First-principles data

Compound & Space group & Case & Method & Remark & Result & measured \\
\hline
TaSi$_3$C$_4$ & P3m1 & $\mathrm{Sc_{Ta}}$, 1 in 4 & MACE-MPA-0 (machine-learned potential) & - & substitution energy E$_{sub}$ -0.35 eV & - \\
Ga$_2$SbAs & P4mm & isolated sheet, 2 layers & PBE+D3(BJ) & doubtful & E$_{vac}$ − E$_F$ 4.91 eV & - \\
SnGeSiN$_4$ & Pm & vanadium substitutional on tin (site 1 of 2), 1 in 4 & HSEsol & - & calculated energy gap between occupied and unoccupied states 2.087 eV; M$_{tot}$ per cell 1 μ_B; highest spin magnetic moment among all atomic sites 0.727 μ_B & - \\
Mo$_2$Fe & Fmmm & (001) slab, 19.3 Å film & DFT-PBE & doubtful & magnetic moment 0.72 μB/atom & - \\
ScBiO2Se & Cmcm & - & DFT-PBE & - & mean bond length at the Sc site for 4-fold coordination 2.071 Å & - \\
Si$_2$AsP & - & isolated sheet & DFT (LDA) & doubtful & valence band maximum below the vacuum level 5.95 eV & - \\
ZnSiSb$_2$ & R3m & $\mathrm{Al_{Si}}$, 1 in 13 & AM05 & doubtful: it includes the strain energy of another functional's geometry & substitution energy E$_{sub}$ -0.66 eV & - \\
CuSn4 & Ccce & - & PET-OMAD-S (machine-learned potential) & - & Voigt–Reuss–Hill shear modulus 11.29 GPa; Hill-averaged Young's modulus 31.74 GPa; Poisson's ratio (Hill) 0.406; longitudinal wave velocity of the polycrystalline aggregate 3.043 km s⁻¹; speed of sound (shear waves, polycrystal) 1.212 km s⁻¹; elastic Debye temperature θ$_D$ 143.2 K & - \\
Hf$_5$ZrC$_3$N$_3$ & Cm & - & MACE-MPA-0 (machine-learned potential) & - & bulk elastic modulus 267 GPa & - \\
cubic Ag$_3$PO$_4$ & - & $\mathrm{H_{i}}^{0}$, 32-atom cell & DFT-PBEsol & - & maximum host-atom displacement Δr$_{max}$ 0.280 Å & - \\
YTeCl & P6$_3$mc & (11-20) slab, 8.5 Å film & DFT (r2SCAN) & - & calculated band-gap energy 2.16 eV & - \\
ilmenite-type LiNbO$_3$ & R-3 & - & HSE06@PBE & - & calculated width of the largest electronic gap close to E$_F$ 5.909 eV; calculated energy gap between occupied and unoccupied states 5.909 eV & LiNbO3 (R3c): band gap = 4.0 eV (approximate) \\